First-principles data

At the HSE06 hybrid DFT level, LaAg2Au2 [Immm] shows a density of states within about 0.4 eV of the Fermi level of 0.364 states/eV per atom and a highest zone-centre vibration of the computed cell of 183.2 cm⁻¹.
According to DFT (PBEsol), orthorhombic Y2B3C [Imm2] has a volume of 11.1 Å³/atom.
According to r2SCAN meta-GGA, monoclinic NaAuBaSe2 [P2/c] (same cell size and shape as NaAuPbSe2) (remark: without LO-TO splitting) has a highest zone-center phonon frequency of 245 cm-1.
At the r2SCAN+rVV10 level, monoclinic ZrW2S5Se [Cm] shows a formation energy of -1.04 eV/atom.